According to PBEsol, Pt2S3Te (P-1) (at p = 1 GPa) has a maximum first-shell Pt–neighbour separation r_max of 2.633 Å and a volume change of -3.467 %.

According to r²SCAN+rVV10, PtSe3TeZr (Pm) (under uniaxial strain of +0.75% in the [001] direction) has a maximum first-shell Pt–neighbour separation r_max of 2.702 Å and an average strain perpendicular to the loading direction of -0.215 %.

At the r²SCAN+D3(BJ) level, PtS4Zr (P2/m) (under uniaxial strain of +1% in the [001] direction) shows a maximum first-shell Pt–neighbour separation r_max of 2.438 Å and an average strain perpendicular to the loading direction of -0.219 %.

At the r2SCAN level, B4PtV3 (Pmmm) ((001) in-plane biaxial strain of -3%) shows a maximum first-shell Pt–neighbour separation r_max of 2.411 Å and a strain perpendicular to the (001) plane of 3.690 %.

According to rev-vdW-DF2, PtS2SnTe2 (P2/m) ((001) in-plane biaxial strain of +2.4%) has a maximum first-shell Pt–neighbour separation r_max of 2.722 Å and a strain perpendicular to the (001) plane of -1.565 %.

At the r2SCAN level, Ca4PtAg (C2/c) (+1.6% biaxial strain in the (001) plane) shows a maximum first-shell Pt–neighbour separation r_max of 3.358 Å and a strain perpendicular to the (001) plane of -0.998 %.

At the r2SCAN level, B2Ni3Pt2 (C2/m) (at p = 1.5 GPa) shows a maximum first-shell Pt–neighbour separation r_max of 2.217 Å and a volume change of -0.592 %.

At the PBEsol level, Fe2Mn3NiPt2 (Pmm2) ((001) in-plane biaxial strain of +3%) shows a maximum first-shell Pt–neighbour separation r_max of 3.025 Å and a strain perpendicular to the (001) plane of -4.389 %.